1. wurtzite AlN, Ge-on-Al substitution next to a Li-on-Al substitution (Ge_Al–Li_Al), charge +1, spin 1, about C1 symmetry, nucleus: N with 3 Al at 1.89 to 1.92 Å and 1 Li at 2.17 Å, with the most spin: r2SCAN on HSE06 geometries (remark: the ground state is unsure; in a test radical the isotropic part was over 25% off the all-electron value) ¹⁴N isotropic hyperfine coupling constant 20.4 MHz, ¹⁴N anisotropic hyperfine constant b (A∥ = a + 2b) 16.9 MHz
2. cubic BN, N antisite on the B site (N_B), charge -1, spin 1/2, about Cs symmetry, nucleus: N with 4 B at 1.54 to 1.57 Å, 2.38 Å from the atom with the most spin, mean of 2 alike: PBEsol on HSE06 geometries ¹⁴N isotropic hyperfine coupling constant 8.39 MHz, ¹⁴N anisotropic hyperfine constant b (A∥ = a + 2b) 1.10 MHz, quadrupolar coupling constant C_Q for nitrogen-14 -0.35 MHz, site spin magnetisation (Voronoi-cell integration) 0.019 electrons
3. wurtzite GaN in P63mc, Fe on Ga's site next to S on N's site, charge +1, spin 5/2, about C3v symmetry, nucleus: N with 4 Ga at 1.96 to 1.98 Å, 2.79 Å from the atom with the most spin: HSE06 ¹⁴N isotropic hyperfine coupling constant 1.38 MHz, ¹⁴N anisotropic hyperfine constant b (A∥ = a + 2b) 0.42 MHz, quadrupolar coupling constant C_Q for nitrogen-14 0.18 MHz, η_Q 0.00, site spin magnetisation (Voronoi-cell integration) 0.026 electrons, integrated s spin density inside the atomic PAW sphere 0.003 electrons
4. β-Si₃N₄ in P6₃/m, Ir-on-Si substitution (Ir_Si), charge 0, spin 1/2, about Cs symmetry, nucleus: N with 2 Si at 1.73 Å and 1 Ir at 2.03 Å, 2.03 Å from the atom with the most spin: HSE06 ¹⁴N isotropic hyperfine coupling constant -0.19 MHz, ¹⁴N anisotropic hyperfine constant b (A∥ = a + 2b) 2.73 MHz, quadrupolar coupling constant C_Q for nitrogen-14 -3.32 MHz, η_Q 0.71, site spin magnetisation (Voronoi-cell integration) 0.049 electrons, net p-electron spin within the atom's projector augmented-wave sphere 0.027 electrons